* AlPS4 in I222, (010) surface: r2SCAN+rVV10 surface energy 0.13 J/m²
* Fe<sub>10</sub>Ga<sub>7</sub>Nb<sub>3</sub> in #71, (110) facet: r2SCAN surface energy 1.88 J/m²
* MnO<sub>4</sub>Sn in #109, (110) facet: r2SCAN+U surface energy 1.32 J/m²
* Ti3MoMn6Al2 in P3m1, (11-22) surface: r2SCAN surface energy 2.05 J/m²
* L10 HgPt, (210) facet: r2SCAN surface energy 0.87 J/m²
* As<sub>4</sub>Ga<sub>7</sub>GeNi<sub>12</sub> in #187, (21-31) facet, without spin polarization: r2SCAN surface energy 1.38 J/m²
* C<sub>2</sub>Tc<sub>3</sub>W in #187, (0001) facet: r2SCAN surface energy 3.08 J/m²
* VP in I41md, (101) surface: r2SCAN surface energy 2.22 J/m²
* BaGeSn in #164, (0001) facet: r2SCAN surface energy 0.72 J/m²
* Cr<sub>5</sub>La<sub>5</sub>O<sub>14</sub> in #15, (001) facet: r2SCAN+U surface energy 1.42 J/m²
* Ca<sub>3</sub>Ni<sub>5</sub> in #194, (10-11) facet: r2SCAN surface energy 1.09 J/m²
* ordered NiSe<sub>0.25</sub>S<sub>0.75</sub> in #187, (11-22) facet: r2SCAN (remark: may be polar) surface energy 0.86 J/m²